- the gas-phase dissociative electron attachment e⁻ + W(CO)5(N2) → W(CO)4(N2)⁻ + CO: r²SCAN-D4//ωB97X-D3(BJ) (remark: not checked against measurements) thermodynamic threshold (T = 0 K) -0.24 eV
- WSi2 (space group No. 139), vacancy-mediated Cu diffusion, substitutional on the W site, paired with V_W: r2SCAN (remark: this method missed its lab check; may not be converged with the cell's size; an upper bound) extrinsic diffusion activation energy (fixed vacancy concentration) 6.75 eV
- SiHMe3 adsorbed on bare InP(110), coverage 0.68 per nm², intact: r²SCAN+rVV10 shortest H_ads–In_surf bond distance 2.13 angstrom, largest Δr(Si–H) upon adsorption 0.043 angstrom, largest Δr(Si–C) upon adsorption -0.011 angstrom
- Cl substituting for Mo at the coincidence interface of tetragonal MoSi2(110) with bcc Ta(110), substitutional Mo site, distance to interface 0.3 Å, area per solute atom 1.06 nm², surface unit cell ratio 3:7, rotation angle 24.7°, Ta strain 1.4% and -3.1%: r2SCAN (remark: not checked against measurements; an idealized interface, with no sites tried inside the Ta; a lower, rearranged form isn't counted) E_seg relative to a substitutional site in bulk MoSi2 (negative if bound) -2.94 eV
- hydroxylated α-Al2O3(0001) slab carrying 15.3 bridging OH groups per square nanometer of surface, Al atom (in C3H8AlO2; bonded to 2 O, and to 3 O of the surface) of the adsorbed product of the step O-AlMe(OiPr)* + H2O → O-Al(OH)(OiPr)* + CH4 (earlier: AlMe2(OiPr) monomer binds at O-H and loses Me as CH4), coverage = 0.73/nm2: r²SCAN+rVV10 (remark: the product may have lower forms) shortest Al–O bond length 1.74 angstrom, largest bonded Al–O distance 1.81 angstrom, closest Al–O contact distance to the surface 1.77 angstrom, length of the longest bond from aluminum to surface oxygen 2.12 angstrom, height relative to the topmost heavy atom of the surface before adsorption 1.2 angstrom
- a-Si3N4 surface bearing 4.3 NH2 groups and 4.3 NH groups per nm², reaction N-H* + Ru(EtCp)(NC4H4) → N-Ru(EtCp)* + pyrrole (Ru(EtCp)(NC4H4) = (ethylcyclopentadienyl)(pyrrolyl)ruthenium), 1.16 nm² supercell, gas pressure 10 Pa: transition-state theory on optB88-vdW//r²SCAN+rVV10 (remark: r2SCAN+rVV10 missed its lab check on sticking probabilities; its edge-sharing tetrahedra may be unusually reactive; one patch of a glass that a learned potential made; the slab has a lower form) log10 of net reaction events per site per second at 150 °C, disregarding competing reactions -10.4, log10 of net reaction events per site per second at 250 °C, disregarding competing reactions -7.7, log10 of net reaction events per site per second at 350 °C, disregarding competing reactions -5.9, log10 of net reaction events per site per second at 450 °C, disregarding competing reactions -4.6
- low-density amorphous InGaZnO4 (4.75 g/cm³), O atom (bonded to 2 In and 2 Zn at 1.98 to 2.16 Å), sample 6, generated by quenching, no defect introduced: LAK on r²SCAN geometries (remark: such values missed their lab check; a learned potential made the glass) nuclear quadrupole coupling constant C_Q of ¹⁷O 1.95 MHz
- dissociative electron attachment to gas-phase ReBr4 yielding ReBr3⁻ + Br: B2GP-PLYP-D3(BJ)//ωB97X-D3(BJ) (remark: not checked against measurements) thermodynamic threshold (T = 0 K) 0.43 eV
- the aqueous cleavage of the Si-N bond of Si(OH)2-NH in the ring Si(OH)2NH(SiH2NH) (a cluster model of silicon nitride) by OH⁻, 3 further explicit waters, etchant at 1 mol/L, associative path: ωB97M-V/SMD//B3LYP-D4 (remark: this method missed its lab check; the change with temperature is unreliable; ωB97M-V's Si-N barriers are far below those from measured etch rates) Gibbs free energy of activation ΔG‡ at 80 °C for the greatest climb from the reactants or any previously reached minimum 52.8 kJ/mol, log10(k_Eyring/s⁻¹) per bond at 80 °C with 1 mol/L etchant 5.1
- methylated a-SiO2 (SiOCH model) with 2.8 Si-CH3 and 1.4 OH per nm², reaction Ru(C6H6)(chd) → Ru(C6H6)* + chd (with further changes of bonds; Ru(C6H6)(chd) = (benzene)(1,3-cyclohexadiene)ruthenium), lateral cell area: 1.45 nm²: ωB97M-V//r²SCAN+rVV10 (remark: not checked against measurements; one patch of a glass that a learned potential made; other bonds change too; the slab may have a lower form) energy of the separated products relative to the separated reactants 1.25 eV
- N2H4(ads) → NH2NH(ads) + H(ads) on Ru(0001) at a PhEt precoverage of 1.3 nm⁻², 1.59 nm² cell, PhEt: ethylbenzene: harmonic transition-state theory on optB88-vdW//rev-vdW-DF2 (remark: the same calculation in rev-vdW-DF2 missed its lab check on clean surfaces' barriers) lg(k_fwd/s⁻¹) at 200 °C 6.2, lg(k_fwd/s⁻¹) at 300 °C 7.5, lg(k_fwd/s⁻¹) at 400 °C 8.4, log10(k_rev/s⁻¹) at 300 °C, per site at unit coverages 0.4
- TiSi2(001) (Strukturbericht C54, clean surface), F atom (bonded to Ti of the surface; one of 2 alike) of reacted MoF6 (split into F4Mo (on Si and Ti) and 2 × F (on Ti)), coverage = 0.64/nm2: RPBE ΔSCF on r²SCAN+rVV10 geometries (remark: its lab check passed, but had no case like this; the thin slab distorts; the surface is metastable, as it has a lower form; other products may be lower) Fermi-referenced F 1s XPS binding energy calibrated to a single measured peak 683.57 eV